Simulation summary

formula  space group  system  theory  remark  surface energy [J/m²]
Eu2Te5 (010)  Cmcm  -  r2SCAN+rVV10  -  0.18
GaMg8Sb7F40 (101)  P1  -  r²SCAN  -  0.47
Al3TiN4  Pm-3m  (100) surface  GGA-PBEsol  -  1.52
Pd2Gd4LiSb (112)  I4/mcm  -  r²SCAN  -  0.95
MgBeTe2  I-42d  (102) surface  r2SCAN+rVV10  -  0.48
nickeline (nickel monoarsenide)  P63/mmc  (10-11)-oriented surface, nonmagnetic calculation  GGA-PBEsol  perhaps lowered by a distortion  0.96
CaBa4LiSi8B4O28 (010)  Cm  -  r²SCAN  perhaps lowered by a distortion  0.91
Ga4In2O9 (10-10)  P-3c1  -  GGA-PBEsol  -  1.23
Ti3ZrN4 (201)  Cmmm  -  r²SCAN  -  1.45
Hf2CuNaSe5 (041)  Cmcm  -  r²SCAN  -  0.26
Ir3Ru (112)  I4/mmm  -  r²SCAN  -  2.60
Zr3Y4O12 (1-20)  P-1  -  r²SCAN  -  1.10
Bi3Ni2 (0001)  R-3c  nonmagnetic calculation  r²SCAN  -  0.21
HfGe2  Cmcm  (021) surface  r2SCAN+rVV10  -  1.28
orthorhombic TiYO3 (100)  -  -  r²SCAN  -  1.32
Al24Ga7FeN32 (010)  Cm  -  r²SCAN  -  2.43